Simulation summary

- Nb_2 cluster on monolayer WSe2, best structure from the search, no reaction with the substrate: GGA-PBEsol (remark: the same calculation in r2SCAN+rVV10 missed its lab check) average adatom–adatom binding energy per atom of the cluster, isolated-adatom reference (positive = attractive) 1.33 eV, E_detach (one atom to an isolated adatom) 2.66 eV, energy per metal atom referenced to the bulk phase of the metal 4.13 eV
- Cu_5 cluster on the clean RuAl(110) surface, best structure from the search, no reaction with the substrate: RPBE (remark: the same calculation in r2SCAN+rVV10 missed its lab check) average adatom–adatom binding energy per atom of the cluster, isolated-adatom reference (positive = attractive) 0.24 eV, E_detach (one atom to an isolated adatom) 0.40 eV, energy per metal atom referenced to the bulk phase of the metal 0.12 eV, binding energy per atom relative to free atoms (positive = bound) 2.92 eV, dissociation energy into adsorbed 3-atom and 2-atom clusters 0.53 eV
- a 4-atom Ni cluster on Ru(0001), lowest form found, unreacted with the surface: RPBE (remark: the same calculation in r2SCAN+rVV10 missed its lab check) average adatom–adatom binding energy per atom of the cluster, isolated-adatom reference (positive = attractive) 0.22 eV, E_detach (one atom to an isolated adatom) 0.28 eV, energy per metal atom referenced to the bulk phase of the metal 0.31 eV, binding energy per atom relative to free atoms (positive = bound) 3.82 eV, dissociation energy into adsorbed 2-atom and 2-atom clusters 0.55 eV
- a 4-atom Ni cluster on Mo(110), lowest form found, unreacted with the surface: r2SCAN+rVV10 (remark: this method missed its lab check) average adatom–adatom binding energy per atom of the cluster, isolated-adatom reference (positive = attractive) 0.25 eV, E_detach (one atom to an isolated adatom) 0.35 eV, energy per metal atom referenced to the bulk phase of the metal 0.12 eV, binding energy per atom relative to free atoms (positive = bound) 4.73 eV, dissociation energy into adsorbed 2-atom and 2-atom clusters 0.42 eV
- 6-atom Al nanocluster on adsorbate-free beta-Mo2N(001), best structure from the search, no reaction with the substrate: r2SCAN+rVV10 (remark: this method missed its lab check; the slab's magnetism may be an artefact) average adatom–adatom binding energy per atom of the cluster, isolated-adatom reference (positive = attractive) 0.23 eV, E_detach (one atom to an isolated adatom) 0.21 eV, energy per metal atom referenced to the bulk phase of the metal -0.56 eV, binding energy per atom relative to free atoms (positive = bound) 4.30 eV, dissociation energy into adsorbed 4-atom and 2-atom clusters 0.38 eV, dissociation energy into adsorbed 3-atom and 3-atom clusters 0.14 eV
- Mo4 cluster on Cu(111), best structure from the search, no reaction with the substrate: RPBE (remark: the same calculation in r2SCAN+rVV10 missed its lab check) average adatom–adatom binding energy per atom of the cluster, isolated-adatom reference (positive = attractive) 1.72 eV, E_detach (one atom to an isolated adatom) 2.08 eV, energy per metal atom referenced to the bulk phase of the metal 1.89 eV, binding energy per atom relative to free atoms (positive = bound) 3.76 eV, dissociation energy into adsorbed 2-atom and 2-atom clusters 1.53 eV
- 5-atom W cluster on bare WC(0001), ending in W, best structure from the search, no reaction with the substrate: GGA-PBEsol (remark: the same calculation in r2SCAN+rVV10 missed its lab check) average adatom–adatom binding energy per atom of the cluster, isolated-adatom reference (positive = attractive) 0.73 eV, E_detach (one atom to an isolated adatom) 0.67 eV, energy per metal atom referenced to the bulk phase of the metal 1.48 eV, binding energy per atom relative to free atoms (positive = bound) 7.66 eV, dissociation energy into adsorbed 3-atom and 2-atom clusters 1.84 eV
- cluster of 3 Co atoms on a 4H-SiC(0001) surface whose top-layer Si atoms are each terminated by a single H, putative global minimum, including any reaction with the surface: GGA-PBEsol (remark: the same calculation in r2SCAN+rVV10 missed its lab check; it reacts with the surface, and a lower structure may well be missing) average adatom–adatom binding energy per atom of the cluster, isolated-adatom reference (positive = attractive) 0.60 eV, energy per metal atom referenced to the bulk phase of the metal 1.56 eV, binding energy per atom relative to free atoms (positive = bound) 4.26 eV
- Ru_4/h-BN monolayer, best structure from the search, no reaction with the substrate: HSE06+D3(BJ)//r2SCAN+rVV10 (remark: the same calculation in r2SCAN+rVV10 missed its lab check; the program warned about an electronic state) average adatom–adatom binding energy per atom of the cluster, isolated-adatom reference (positive = attractive) 1.65 eV, binding energy per atom relative to free atoms (positive = bound) 2.42 eV, dissociation energy into adsorbed 2-atom and 2-atom clusters 3.70 eV
- Ir_4 cluster on the clean TiN(100) surface, best structure from the search, no reaction with the substrate: GGA-PBEsol (remark: the same calculation in r2SCAN+rVV10 missed its lab check) average adatom–adatom binding energy per atom of the cluster, isolated-adatom reference (positive = attractive) 1.16 eV, E_detach (one atom to an isolated adatom) 1.99 eV, energy per metal atom referenced to the bulk phase of the metal 1.92 eV, binding energy per atom relative to free atoms (positive = bound) 6.46 eV, dissociation energy into adsorbed 2-atom and 2-atom clusters 2.31 eV
- 3-atom Ir cluster on β-Si3N4(0001) with 6.0 Si-H and 6.0 NH per nm², putative global minimum, including any reaction with the surface: r2SCAN+rVV10 (remark: this method missed its lab check; it reacts with the surface, and a lower structure may well be missing) average adatom–adatom binding energy per atom of the cluster, isolated-adatom reference (positive = attractive) 1.46 eV, energy per metal atom referenced to the bulk phase of the metal 2.04 eV, binding energy per atom relative to free atoms (positive = bound) 5.54 eV
- W cluster of 3 atoms on θ-TaN(0001) with the next N layer fully replaced by NH, best structure from the search, no reaction with the substrate: r2SCAN+rVV10 (remark: this method missed its lab check; rests on an intact structure that is metastable against reacting with the surface; the program warned about an electronic state; the slab's magnetism may be an artefact; an idealized termination) average adatom–adatom binding energy per atom of the cluster, isolated-adatom reference (positive = attractive) 0.66 eV, E_detach (one atom to an isolated adatom) 1.58 eV, energy per metal atom referenced to the bulk phase of the metal 3.33 eV, binding energy per atom relative to free atoms (positive = bound) 5.02 eV